Calculated properties

formula & system & functional & remark & log10 of the net rate per site in s⁻¹ at 150 °C, for this reaction in the absence of competing ones & log10 of the net rate per site in s⁻¹ at 250 °C, for this reaction in the absence of competing ones & log10 of the net rate per site in s⁻¹ at 350 °C, for this reaction in the absence of competing ones \\
\hline
a-HfO2 with a surface OH coverage of 6.7 per nm² & reaction O-[C3H9Si]* + Hf(OiPr)4 → O-Hf(OiPr)3* + [C3H9Si]OiPr (Hf(OiPr)4 = tetraisopropoxohafnium) at a full inhibitor layer of (dimethylamino)trimethylsilane (bound by SiMe3(NMe2) + H* → SiC3H9* + C2H7N; 2.5 per nm²), less one molecule per cell,, in-plane cell area 1.19 nm², pressure of the gas 10 Pa & transition-state theory on HSE06-D3(BJ)//r²SCAN+rVV10 & not checked against measurements; an upper limit; one patch of a glass that a learned potential made; with estimated vibrations & 4.1 & 4.1 & 4.0 \\